r²SCAN+rVV10 gives a free-standing (110) film of 5 cation layers cut from tetragonal (P42/nmc) ZrO2 (indexed on a 3.6 × 3.6 × 5.2 Å cell, bare, held to its symmetry) (remark: not checked against measurements; keeps its phase only while its symmetry is held) a surface stress along the cell's 5.08 Å edge (positive if tensile) of 3.95 N/m, a surface stress perpendicular to the cell's 5.08 Å edge (positive if tensile) of 5.34 N/m and a magnitude of the shear surface stress along the cell's 5.08 Å edge of 6.08 N/m.